DFT results

Compound; Space group; System; Method; Remark; Result
LaYO3; Ibca; electrons; r2SCAN + SOC; -; "Seebeck coefficient at 600 K (doping 1e+18 per cm³) -532 μV/K; Seebeck coefficient at 600 K (doping 1e+19 per cm³) -336 μV/K; Seebeck coefficient at 600 K (doping 1e+20 per cm³) -158 μV/K; Seebeck coefficient at 600 K (doping 1e+21 per cm³) -55 μV/K"
Mg4SnGe; R-3m; free holes; HSE06 + SOC; -; "Seebeck coefficient at 600 K (doping 1e+18 per cm³) -52 μV/K; Seebeck coefficient at 600 K (doping 1e+19 per cm³) 95 μV/K; Seebeck coefficient at 600 K (doping 1e+20 per cm³) 156 μV/K; Seebeck coefficient at 600 K (doping 1e+21 per cm³) 62 μV/K"
SrYAgSeS2; Cmcm; free holes; r2SCAN + SOC; -; "Seebeck coefficient at 600 K (doping 1e+18 per cm³) 646 μV/K; Seebeck coefficient at 600 K (doping 1e+19 per cm³) 449 μV/K; Seebeck coefficient at 600 K (doping 1e+20 per cm³) 262 μV/K; Seebeck coefficient at 600 K (doping 1e+21 per cm³) 101 μV/K"
Ti2NiRuSb2; I-42d; free holes; HSE06 + SOC; -; "Seebeck coefficient at 600 K (doping 1e+18 per cm³) 673 μV/K; Seebeck coefficient at 600 K (doping 1e+19 per cm³) 490 μV/K; Seebeck coefficient at 600 K (doping 1e+20 per cm³) 300 μV/K; Seebeck coefficient at 600 K (doping 1e+21 per cm³) 142 μV/K"
RbBS2; R-3c; free holes; HSE06 + SOC; -; "Seebeck coefficient at 600 K (doping 1e+18 per cm³) 662 μV/K; Seebeck coefficient at 600 K (doping 1e+19 per cm³) 464 μV/K; Seebeck coefficient at 600 K (doping 1e+20 per cm³) 269 μV/K; Seebeck coefficient at 600 K (doping 1e+21 per cm³) 100 μV/K"
MgGaRhO4; Imma; free holes; HSE06 + SOC; -; "Seebeck coefficient at 600 K (doping 1e+18 per cm³) 664 μV/K; Seebeck coefficient at 600 K (doping 1e+19 per cm³) 466 μV/K; Seebeck coefficient at 600 K (doping 1e+20 per cm³) 271 μV/K; Seebeck coefficient at 600 K (doping 1e+21 per cm³) 107 μV/K"
ZnZrO3 (zinc zirconate); R-3c; free holes; r2SCAN + SOC; -; "Seebeck coefficient at 600 K (doping 1e+18 per cm³) 802 μV/K; Seebeck coefficient at 600 K (doping 1e+19 per cm³) 604 μV/K; Seebeck coefficient at 600 K (doping 1e+20 per cm³) 408 μV/K; Seebeck coefficient at 600 K (doping 1e+21 per cm³) 222 μV/K"
CaO2; Immm; electrons; r2SCAN + SOC; -; "Seebeck coefficient at 600 K (doping 1e+18 per cm³) -670 μV/K; Seebeck coefficient at 600 K (doping 1e+19 per cm³) -472 μV/K; Seebeck coefficient at 600 K (doping 1e+20 per cm³) -278 μV/K; Seebeck coefficient at 600 K (doping 1e+21 per cm³) -112 μV/K"
Sr3P3N7; P2/c; electrons; HSE06 + SOC; -; "Seebeck coefficient at 600 K (doping 1e+18 per cm³) -728 μV/K; Seebeck coefficient at 600 K (doping 1e+19 per cm³) -530 μV/K; Seebeck coefficient at 600 K (doping 1e+20 per cm³) -334 μV/K; Seebeck coefficient at 600 K (doping 1e+21 per cm³) -145 μV/K"
SrPO3F; P21/c; holes; r2SCAN + SOC; The holes are so heavy that they may hop rather than move in bands, which the calculation assumes; "Seebeck coefficient at 600 K (doping 1e+18 per cm³) 827 μV/K; Seebeck coefficient at 600 K (doping 1e+19 per cm³) 629 μV/K; Seebeck coefficient at 600 K (doping 1e+20 per cm³) 431 μV/K; Seebeck coefficient at 600 K (doping 1e+21 per cm³) 233 μV/K"
BaIn2O4; P21/m; mobile electrons; HSE06 + SOC; -; "Seebeck coefficient at 600 K (doping 1e+18 per cm³) -444 μV/K; Seebeck coefficient at 600 K (doping 1e+19 per cm³) -251 μV/K; Seebeck coefficient at 600 K (doping 1e+20 per cm³) -92 μV/K"
Y2Ti4O11; C2/c; free holes; HSE06 + SOC; The holes are so heavy that they may hop rather than move in bands, which the calculation assumes; "Seebeck coefficient at 600 K (doping 1e+18 per cm³) 803 μV/K; Seebeck coefficient at 600 K (doping 1e+19 per cm³) 605 μV/K; Seebeck coefficient at 600 K (doping 1e+20 per cm³) 407 μV/K; Seebeck coefficient at 600 K (doping 1e+21 per cm³) 212 μV/K"
LiNO3 (lithium nitrate); R-3c; free holes; HSE06 + SOC; -; "Seebeck coefficient at 600 K (doping 1e+18 per cm³) 894 μV/K; Seebeck coefficient at 600 K (doping 1e+19 per cm³) 695 μV/K; Seebeck coefficient at 600 K (doping 1e+20 per cm³) 497 μV/K; Seebeck coefficient at 600 K (doping 1e+21 per cm³) 297 μV/K"
pyrite-type NiAs2; Pa-3; holes; r2SCAN + SOC; The undoped crystal's own electrons and holes change the coefficient by 10 μV/K or more up to 10²¹ per cm³ at 300 K, up to 10²¹ at 600 K and up to 10²¹ at 900 K, and the second set's often at heavier doping and lower temperature too. Those values hang on the overlap, and on giving electrons and holes the same relaxation time. r2SCAN can close a real gap. HSE06 gives these bands no gap; "Seebeck coefficient at 600 K (doping 1e+18 per cm³) 40 μV/K; Seebeck coefficient at 600 K (doping 1e+19 per cm³) 41 μV/K; Seebeck coefficient at 600 K (doping 1e+20 per cm³) 42 μV/K; Seebeck coefficient at 600 K (doping 1e+21 per cm³) 48 μV/K"
rhombohedral Bi; R-3m; holes; r2SCAN + SOC; The undoped crystal's own electrons and holes change the coefficient by 10 μV/K or more up to 10¹⁹ per cm³ at 300 K, up to 10²⁰ at 600 K and up to 10²⁰ at 900 K, and the second set's often at heavier doping and lower temperature too. Those values, of which some even have their sign reversed, hang on the overlap, and on giving electrons and holes the same relaxation time. r2SCAN can close a real gap. HSE06 gives these bands no gap; "Seebeck coefficient at 600 K (doping 1e+18 per cm³) -30 μV/K; Seebeck coefficient at 600 K (doping 1e+19 per cm³) -5 μV/K; Seebeck coefficient at 600 K (doping 1e+20 per cm³) 180 μV/K; Seebeck coefficient at 600 K (doping 1e+21 per cm³) 122 μV/K"
CdZn2Te3; Cc; free holes; r2SCAN + SOC; -; "Seebeck coefficient at 600 K (doping 1e+18 per cm³) 556 μV/K; Seebeck coefficient at 600 K (doping 1e+19 per cm³) 359 μV/K; Seebeck coefficient at 600 K (doping 1e+20 per cm³) 175 μV/K; Seebeck coefficient at 600 K (doping 1e+21 per cm³) 57 μV/K"